Relaxed structures from a DFT study of dicobalt hexacarbonyl tert-butylacetylene adsorbed on amorphous InGaZnO4 with 6.9 OH per nm²

They can include metastable forms and reference structures, such as a clean host or a free molecule. Learned potentials proposed many of the starting structures, and made any amorphous part.

A slab (C12Co2Ga24H38In24O116Zn24), relaxed in r2SCAN+rVV10 with the first 98 atoms held:
240
Lattice="15.4868 0 0 -0.1021 15.0352 0 0 0 36" pbc="T T F"
H 13.029 4.179 5.038
H 4.184 5.554 5
H 5.234 11.696 5.038
H 11.877 13.072 5
O 13.683 4.069 5.732
H 7.177 4.803 5.737
O 5.889 11.587 5.732
H 14.87 12.321 5.737
O 4.207 5.426 5.95
O 11.899 12.943 5.95
O 13.053 0.759 6.05
O 5.259 8.277 6.05
H 0.749 6.621 6.134
H 8.441 14.139 6.134
O 7.815 4.482 6.381
O 0.02 12 6.381
H 9.416 5.014 6.561
H 1.622 12.531 6.561
Zn 7.619 2.545 6.902
Zn 15.311 10.063 6.902
O 5.814 2.281 7.016
Zn 14.177 5.475 7.03
O 0.263 6.619 6.963
O 13.507 9.799 7.016
Zn 6.383 12.993 7.03
O 7.955 14.137 6.963
In 13.474 2.422 7.124
Zn 4.81 3.884 7.088
Ga 4.793 6.894 7.071
In 5.679 9.94 7.124
Zn 12.502 11.401 7.088
Ga 12.486 14.412 7.071
O 10.194 4.968 7.162
O 2.399 12.485 7.162
O 9.234 1.816 7.442
O 1.44 9.334 7.442
O 5.685 5.521 8.051
O 12.799 6.346 8.114
O 13.377 13.039 8.051
O 5.005 13.863 8.114
O 3.44 1.095 8.243
Ga 9.948 3.357 8.173
Zn 7.566 5.383 8.236
O 11.132 8.613 8.243
Ga 2.154 10.875 8.173
Zn 15.258 12.901 8.236
O 14.334 3.949 8.269
O 6.54 11.467 8.269
O 11.721 3.012 8.376
O 3.424 4.023 8.447
H 2.582 4.517 8.396
In 10.544 6.698 8.402
O 3.55 7.158 8.45
O 3.927 10.53 8.376
O 11.116 11.54 8.447
H 10.275 12.035 8.396
In 2.75 14.216 8.402
O 11.243 14.675 8.45
In 5.529 0.868 8.578
In 1.426 7.387 8.645
In 13.221 8.385 8.578
In 9.118 14.905 8.645
O 13.867 1.059 8.787
O 6.073 8.577 8.787
O 8.496 6.919 8.881
O 0.701 14.437 8.881
O 8.463 3.826 9.243
O 0.668 11.343 9.243
O 7.379 0.467 9.582
In 12.734 4.636 9.6
O 1.461 5.46 9.619
O 15.071 7.985 9.582
In 4.939 12.153 9.6
O 9.153 12.978 9.619
Ga 15.463 0.855 9.681
O 1.015 2.371 9.734
Zn 0.083 4.048 9.749
Ga 7.668 8.373 9.681
O 8.707 9.889 9.734
Zn 7.775 11.566 9.749
In 12.019 1.399 9.783
In 4.501 5.53 9.838
In 4.225 8.917 9.783
In 12.194 13.047 9.838
In 3.087 2.375 9.89
In 10.779 9.893 9.89
O 10.985 5.633 10.12
O 3.19 13.151 10.12
O 5.166 2.21 10.183
O 12.858 9.728 10.183
O 9.916 1.225 10.385
Zn 8.12 2.108 10.381
O 2.121 8.743 10.385
Zn 0.326 9.626 10.381
Zn 7.973 4.783 10.968
O 14.294 5.046 10.964
Zn 0.179 12.3 10.968
O 6.499 12.564 10.964
O 6.31 5.733 10.881
O 14.005 13.247 10.875
O 12.492 3 10.972
O 4.696 10.517 10.971
O 2.746 0.628 11.116
O 10.435 8.146 11.114
O 3.537 4.28 11.21
O 11.23 11.801 11.212
Zn 14.951 6.87 11.29
Zn 7.159 14.39 11.293
Ga 1.909 5.071 11.435
Ga 9.602 12.593 11.435
O 11.986 14.934 11.44
O 15.103 0.849 11.522
O 4.287 7.417 11.454
O 7.306 8.365 11.523
O 7.451 2.98 11.901
Ga 10.601 6.367 11.864
O 15.14 10.499 11.9
Ga 2.81 13.884 11.864
Ga 10.363 0.486 12.084
Ga 6.086 7.101 12.089
Ga 2.557 8.003 12.072
Ga 13.782 14.617 12.079
O 0.907 3.704 12.192
O 1.344 6.638 12.216
O 8.599 11.227 12.196
O 9.038 14.161 12.214
In 5.426 2.311 12.281
O 9.211 5.156 12.325
In 13.116 9.823 12.282
O 1.417 12.675 12.324
In 1.462 1.618 12.445
In 9.149 9.139 12.444
In 13.26 3.889 12.604
In 5.478 11.407 12.598
O 6.265 0.36 12.661
O 13.966 7.878 12.662
O 12.041 5.631 12.888
O 4.246 13.14 12.884
Zn 1.129 10.869 13.143
O 10.21 1.94 13.179
Zn 8.925 3.352 13.151
O 2.403 9.446 13.173
O 9.79 7.345 13.449
O 3.518 2.255 13.531
O 11.209 9.776 13.518
O 2.004 14.861 13.456
O 5.529 3.823 13.839
Ga 13.36 6.569 13.768
O 6.648 6.936 13.838
Ga 5.557 14.085 13.767
O 14.366 14.441 13.819
O 13.237 11.309 13.87
Ga 0.585 4.102 13.997
O 14.484 5.046 14.01
Ga 8.273 11.618 14.002
O 6.689 12.569 14.012
O 13.05 2.387 14.067
O 5.261 9.907 14.059
Zn 8.503 6.095 14.192
Zn 0.727 13.6 14.19
H 6.39 3.95 14.294
H 14.092 11.425 14.331
O 0.681 2.278 14.435
O 8.363 9.793 14.432
O 2.199 4.745 14.534
O 11.42 14.925 14.465
Ga 11.41 1.733 14.571
O 3.72 7.466 14.599
Ga 3.605 9.303 14.571
O 9.882 12.253 14.559
Zn 14.546 1.339 14.708
O 8.13 4.228 14.735
Zn 6.744 8.854 14.728
Ga 3.866 3.715 14.754
Ga 11.551 11.223 14.759
O 0.389 11.731 14.769
In 2.861 0.8 15.097
In 10.56 8.304 15.087
Zn 13.125 13.978 15.224
Zn 5.435 6.468 15.275
O 12.522 7.299 15.28
O 4.709 14.804 15.278
Ga 2.718 6.221 15.535
H 0.929 11.434 15.516
Ga 10.425 13.749 15.514
H 8.543 3.948 15.561
H 5.396 0.229 15.891
H 13.103 7.789 15.874
O 4.243 5.176 15.961
O 9.188 7.007 16.006
O 2.77 10.122 15.966
O 11.949 12.695 15.952
O 1.384 14.546 16.029
O 10.577 2.352 16.061
O 3.66 2.415 16.189
O 11.325 9.923 16.179
O 14.182 0.302 16.322
O 6.388 7.834 16.365
H 3.324 10.763 16.422
H 8.458 7.372 16.527
H 0.613 14.941 16.466
H 11.136 2.888 16.63
O 1.428 6.883 16.585
O 9.219 14.506 16.585
H 9.543 0.407 16.692
H 1.573 7.826 16.721
H 14.615 12.357 16.946
H 3.348 2.773 17.025
H 14.643 9.407 16.974
H 10.979 10.266 17.01
H 13.716 0.702 17.061
H 5.903 8.239 17.088
H 14.458 7.979 18.015
C 14.298 9.059 17.953
H 13.229 9.265 18.033
H 1.477 9.783 17.958
C 14.702 12.199 18.01
O 2.929 12.413 17.973
C 1.937 12.586 18.515
O 11.095 11.077 18.836
O 12.603 0.158 18.864
C 1.089 9.431 18.916
C 14.889 11.242 18.928
H 1.225 8.348 18.967
O 0.442 0.73 19.069
C 15.085 9.76 19.075
C 12.066 11.64 19.078
C 12.907 14.156 19.132
C 0.381 14.629 19.2
Co 0.435 12.859 19.369
Co 13.501 12.522 19.508
H 1.675 9.887 19.716
C 14.605 9.267 20.44
H 14.798 8.197 20.537
H 13.534 9.435 20.566
C 0.943 12.473 21.036
H 15.129 9.783 21.247
C 13.45 12.325 21.278
O 1.281 12.194 22.091
O 13.422 12.197 22.412

A slab (C12Co2Ga24H38In24O116Zn24), relaxed in r2SCAN+rVV10 with the first 98 atoms held:
240
Lattice="15.4868 0 0 -0.1021 15.0352 0 0 0 36" pbc="T T F"
H 13.029 4.179 5.038
H 4.184 5.554 5
H 5.234 11.696 5.038
H 11.877 13.072 5
O 13.683 4.069 5.732
H 7.177 4.803 5.737
O 5.889 11.587 5.732
H 14.87 12.321 5.737
O 4.207 5.426 5.95
O 11.899 12.943 5.95
O 13.053 0.759 6.05
O 5.259 8.277 6.05
H 0.749 6.621 6.134
H 8.441 14.139 6.134
O 7.815 4.482 6.381
O 0.02 12 6.381
H 9.416 5.014 6.561
H 1.622 12.531 6.561
Zn 7.619 2.545 6.902
Zn 15.311 10.063 6.902
O 5.814 2.281 7.016
Zn 14.177 5.475 7.03
O 0.263 6.619 6.963
O 13.507 9.799 7.016
Zn 6.383 12.993 7.03
O 7.955 14.137 6.963
In 13.474 2.422 7.124
Zn 4.81 3.884 7.088
Ga 4.793 6.894 7.071
In 5.679 9.94 7.124
Zn 12.502 11.401 7.088
Ga 12.486 14.412 7.071
O 10.194 4.968 7.162
O 2.399 12.485 7.162
O 9.234 1.816 7.442
O 1.44 9.334 7.442
O 5.685 5.521 8.051
O 12.799 6.346 8.114
O 13.377 13.039 8.051
O 5.005 13.863 8.114
O 3.44 1.095 8.243
Ga 9.948 3.357 8.173
Zn 7.566 5.383 8.236
O 11.132 8.613 8.243
Ga 2.154 10.875 8.173
Zn 15.258 12.901 8.236
O 14.334 3.949 8.269
O 6.54 11.467 8.269
O 11.721 3.012 8.376
O 3.424 4.023 8.447
H 2.582 4.517 8.396
In 10.544 6.698 8.402
O 3.55 7.158 8.45
O 3.927 10.53 8.376
O 11.116 11.54 8.447
H 10.275 12.035 8.396
In 2.75 14.216 8.402
O 11.243 14.675 8.45
In 5.529 0.868 8.578
In 1.426 7.387 8.645
In 13.221 8.385 8.578
In 9.118 14.905 8.645
O 13.867 1.059 8.787
O 6.073 8.577 8.787
O 8.496 6.919 8.881
O 0.701 14.437 8.881
O 8.463 3.826 9.243
O 0.668 11.343 9.243
O 7.379 0.467 9.582
In 12.734 4.636 9.6
O 1.461 5.46 9.619
O 15.071 7.985 9.582
In 4.939 12.153 9.6
O 9.153 12.978 9.619
Ga 15.463 0.855 9.681
O 1.015 2.371 9.734
Zn 0.083 4.048 9.749
Ga 7.668 8.373 9.681
O 8.707 9.889 9.734
Zn 7.775 11.566 9.749
In 12.019 1.399 9.783
In 4.501 5.53 9.838
In 4.225 8.917 9.783
In 12.194 13.047 9.838
In 3.087 2.375 9.89
In 10.779 9.893 9.89
O 10.985 5.633 10.12
O 3.19 13.151 10.12
O 5.166 2.21 10.183
O 12.858 9.728 10.183
O 9.916 1.225 10.385
Zn 8.12 2.108 10.381
O 2.121 8.743 10.385
Zn 0.326 9.626 10.381
Zn 7.973 4.783 10.968
O 14.294 5.046 10.964
Zn 0.179 12.3 10.968
O 6.499 12.564 10.964
O 6.309 5.739 10.881
O 14.003 13.247 10.88
O 12.495 3 10.973
O 4.692 10.517 10.972
O 2.741 0.628 11.11
O 10.436 8.143 11.112
O 3.535 4.284 11.209
O 11.226 11.797 11.209
Zn 14.95 6.87 11.292
Zn 7.161 14.388 11.29
Ga 1.906 5.07 11.439
Ga 9.601 12.592 11.436
O 11.984 14.931 11.443
O 15.098 0.85 11.518
O 4.28 7.421 11.476
O 7.301 8.365 11.524
O 7.456 2.981 11.901
Ga 10.602 6.364 11.864
O 15.149 10.493 11.903
Ga 2.807 13.882 11.865
Ga 10.362 0.486 12.078
Ga 6.082 7.101 12.096
Ga 2.543 8.013 12.066
Ga 13.782 14.618 12.089
O 0.902 3.709 12.201
O 1.34 6.641 12.213
O 8.595 11.226 12.197
O 9.04 14.16 12.215
In 5.431 2.304 12.279
O 9.209 5.157 12.326
In 13.123 9.83 12.278
O 1.427 12.66 12.319
In 1.453 1.617 12.441
In 9.145 9.143 12.43
In 13.285 3.886 12.601
In 5.474 11.4 12.602
O 6.276 0.357 12.661
O 13.958 7.878 12.658
O 12.037 5.619 12.89
O 4.25 13.139 12.883
O 10.219 1.94 13.17
Zn 8.931 3.348 13.151
O 2.391 9.414 13.212
Zn 1.135 10.865 13.159
O 9.773 7.351 13.446
O 2 14.858 13.444
O 3.532 2.247 13.52
O 11.201 9.787 13.514
O 5.537 3.833 13.819
Ga 13.352 6.567 13.763
O 13.232 11.332 13.839
Ga 5.563 14.082 13.764
O 14.363 14.454 13.826
O 6.629 6.934 13.85
Ga 0.6 4.105 14.017
O 14.495 5.058 14.012
O 5.252 9.882 14.049
Ga 8.279 11.618 14.005
O 6.687 12.556 14.017
O 13.076 2.396 14.074
Zn 8.498 6.088 14.178
Zn 0.72 13.603 14.194
H 6.393 3.958 14.281
H 14.091 11.454 14.3
O 0.7 2.274 14.431
O 8.374 9.79 14.442
O 2.23 4.755 14.514
O 9.888 12.268 14.544
O 11.441 14.961 14.518
Ga 11.425 1.764 14.564
Ga 3.587 9.336 14.626
Ga 3.882 3.708 14.74
O 8.134 4.228 14.735
Zn 6.741 8.852 14.718
Ga 11.562 11.246 14.742
O 0.338 11.742 14.741
Zn 14.561 1.348 14.757
O 3.703 7.517 14.84
In 2.863 0.795 15.084
In 10.534 8.343 15.07
Zn 5.436 6.484 15.326
O 12.499 7.32 15.262
Zn 13.157 13.973 15.261
O 4.72 14.804 15.275
H 0.824 11.459 15.528
Ga 10.434 13.761 15.513
H 8.553 3.933 15.553
Ga 2.722 6.167 15.629
H 13.073 7.891 15.788
H 5.405 0.265 15.86
O 2.799 10.317 15.936
O 11.946 12.701 15.946
O 10.566 2.496 15.991
O 4.274 5.142 15.977
O 9.207 7.007 16.024
O 1.419 14.516 16.011
O 3.675 2.405 16.173
O 11.374 9.937 16.164
O 14.238 0.271 16.347
H 3.366 11.02 16.265
O 6.469 7.828 16.382
H 11.123 3.06 16.538
H 8.431 7.381 16.474
H 0.666 14.873 16.505
O 9.187 14.491 16.564
H 9.465 0.401 16.657
O 1.358 6.564 16.72
O 14.736 3.583 16.936
H 11.072 5.439 16.889
H 3.383 2.766 17.014
H 1.367 7.49 16.981
H 11.105 10.285 17.019
H 13.784 0.647 17.106
H 5.993 8.241 17.108
C 14.146 4.269 17.635
O 14.236 7.872 17.778
C 11.454 5.312 17.892
H 10.306 8.08 18
C 13.838 6.868 18.16
O 8.563 3.289 18.508
O 12.615 1.407 18.561
Co 13.208 5.34 18.717
C 12.082 2.398 18.786
C 9.637 3.525 18.816
H 11.823 8.544 18.805
H 8.735 6.426 19.02
C 10.783 8.258 18.966
C 11.353 5.869 19.108
Co 11.295 3.909 19.251
H 10.274 9.088 19.463
C 10.674 6.995 19.832
C 9.188 6.639 19.99
C 13.947 5.228 20.333
H 8.658 7.481 20.443
H 9.058 5.768 20.635
C 11.277 3.8 21.032
H 12.348 7.555 21.095
C 11.303 7.256 21.199
O 14.392 5.147 21.382
H 10.769 8.062 21.707
H 11.262 6.372 21.836
O 11.229 3.706 22.169
